First-principles data

With r²SCAN, we obtain for Li2TiVO4 (P2/m) a mean combined spin moment of each V atom and the polarization it induces of 2.67 μ_B.
With r2SCAN+U, we obtain for KPbMoF6 (P-31c) a mean combined spin moment of each Mo atom and the polarization it induces of 3 μ_B.
Calculations on Ag2RuBr4F2 (C2/m) with r2SCAN+rVV10 yield a mean combined spin moment of each Ru atom and the polarization it induces of 2 μ_B.
With r²SCAN, we obtain for Sr2Fe2O5 (Pbam) a mean combined spin moment of each Fe atom and the polarization it induces of 4.59 μ_B.
With r²SCAN, we obtain for CsIrCl6 (R-3m) a mean combined spin moment of each Ir atom and the polarization it induces of 1.98 μ_B.
Calculations on Ba4GdMn3O12 (R-3m) with r²SCAN yield a mean combined spin moment of each Gd atom and the polarization it induces of 6.83 μ_B.
Calculations on FeScO3 (Pnma) with r²SCAN yield a mean combined spin moment of each Fe atom and the polarization it induces of 4.73 μ_B.
With r2SCAN+U, we obtain for AgZnFeF6 (P-31c) a mean combined spin moment of each Fe atom and the polarization it induces of 5 μ_B.
With r²SCAN, we obtain for BaScO3 (Pm-3m) a mean combined spin moment of each O atom and the polarization it induces of 0.33 μ_B.
With r²SCAN, we obtain for Mg5MnSe6 (C2/m) a mean combined spin moment of each Mn atom and the polarization it induces of 5 μ_B.
Calculations on MnTeO4 (P21/c) with r2SCAN+U yield a mean combined spin moment of each Mn atom and the polarization it induces of 5 μ_B.
With r²SCAN, we obtain for double perovskite Sr2NiReO6 a mean combined spin moment of each Ni atom and the polarization it induces of 1.98 μ_B and a mean combined spin moment of each Re atom and the polarization it induces of 1 μ_B.